DFT results

1. MnCoNiAl [F-43m]: DFT-r2SCAN formation energy -0.5 eV per atom
2. CaCoMnGe₂ [I-4m2]: DFT-r2SCAN (remark: doubtful) formation energy -0.4 eV per atom
3. TiFe₂Co₂Au [Imm2], ε_biax = -1% in the (001) plane: EAM (force field) lowest optical phonon at the zone centre (negative if imaginary) 61.18 cm⁻¹
4. Sn3Ge8Pb [P3m1]: MACE-MPA-0 (machine-learned potential) volume 28 Å³ per atom
5. TiZnGa [P-6m2]: PBEsol+DMFT largest lasting moment of a d shell in the paramagnet 0.138 μB, largest instantaneous moment of a d shell 1.707 μB, mass enhancement of the quasiparticles 1.205
6. Ti₂C [P4₂/mnm]: DFT-PBEsol density of states within about 0.2 eV of the Fermi level 0.672 states/eV per atom, Drude plasma energy (mean over directions) 3.824 eV, Drude plasma energy (in the basal plane) 3.619 eV, Drude plasma energy (along c) 4.204 eV, resistivity times mean free path, ρλ (mean over directions) 11.22 10⁻¹⁶ Ω m², resistivity times mean free path, ρλ (in the basal plane) 12.61 10⁻¹⁶ Ω m²
7. ordered Mg₀.₅Zn₀.₂₅Cd₀.₂₅Se [Cm]: SOGGA calculated band gap 1.5 eV
8. Cs₂TiF₄Cl₂ [C2/m]: DSH calculated band gap 8.1 eV